Simulation summary

| Crystal | Symmetry | System | Functional | Remark | E$_f$ [eV atom⁻¹] | experiment |
|---|---|---|---|---|---|---|
| Sc$_2$YAlN$_4$ | Cm | - | PET-OMat-S (machine-learned potential) | - | -1.61 | - |
| Ta$_2$NbCN$_2$ | Cm | Cm-ordered, unlike-pair fraction 44% | DFT-r2SCAN | doubtful: it includes the strain energy of another functional's geometry | -1.05 | - |
| Zn$_6$GaBi | R$\bar{3}$m | - | rev-vdW-DF2 | doubtful: it includes the strain energy of another functional's geometry | 0.12 | - |
| CoVTe₄ | No. 65 | - | TPSS | doubtful: it includes the strain energy of another functional's geometry | -0.03 | - |
| Pb4SnSeTe4 | R3m | - | DFT (LDA) | - | -0.37 | - |
| WSiC$_2$ | P6$_3$mc | - | revTPSS | doubtful: it includes the strain energy of another functional's geometry | 0.29 | - |
| ReMn2Sn | Fm-3m | - | DFT-PBE | doubtful | 0.31 | - |
| TiNb2TaC4 | P2/m | - | PET-OMat-S (machine-learned potential) | - | -0.67 | - |
| Hf$_3$Fe$_2$Ge$_3$ | Cmcm | - | DFT-PBE | - | -0.55 | - |
| Pb3CGe2 | P3m1 | - | DFT-PBE | - | 0.77 | - |
| NaCuO | I4/mmm | - | DFT-PBEsol | - | -1.00 | - |
| Al$_2$AsSb | P$\bar{4}$m2 | - | PBE+D3 | - | -0.30 | - |
| AlMoN$_2$ | R$\bar{3}$m | - | DFT (LDA) | doubtful: it includes the strain energy of another functional's geometry | -1.12 | - |
| BeCd2S2Se | P3m1 | - | DFT-PBE | - | -0.64 | - |
| MnNbSn$_2$ | P2$_1$ | - | DFT-r2SCAN | doubtful: it includes the strain energy of another functional's geometry | -0.01 | - |
| Na3PS2Se2 | Fmm2 | - | DFT (LDA) | - | -0.87 | - |
| KLaSn$_2$O$_6$ | P4/mmm | - | DFT-PBE | doubtful: it includes the strain energy of another functional's geometry | -2.05 | - |
| GaAlSe3 | Cm | - | DFT-PBEsol | - | -0.62 | - |
| La$_2$AsN | P4/mmm | - | DFT-PBE | - | -1.08 | - |
| Sc$_5$Al$_2$N$_7$ | C2/m | - | DFT-PBEsol | - | -1.82 | - |
| InScNAs | P3m1 | - | DFT (LDA) | - | -0.82 | - |
| Pb2Bi2Te5 | P-3m1 | - | MS2 | doubtful: it includes the strain energy of another functional's geometry | -0.21 | formation enthalpy -225 kJ/mol |
| titanium aluminium carbide 312 | P6$_3$/mmc | - | DFT-PBEsol | - | -0.84 | - |
| PdCuSn$_2$ | Pnnm | - | DFT-PBEsol | - | -0.32 | - |